Computed values

## HfS<sub>3</sub> (0 0 1) [P2<sub>1</sub>/m]
HSE06, as a correction to r²SCAN+rVV10 results
ionisation potential at the HSE06 level: 6.44 eV
EA (HSE06, most stable surface): 4.57 eV

## CuHg<sub>2</sub>AlSe<sub>4</sub> (0 0 1) [I-42m], against: water
HSE06, as a correction to r²SCAN+rVV10 results
ionisation potential at the HSE06 level: 5.42 eV
electron affinity (EA) from the HSE06 hybrid functional: 4.55 eV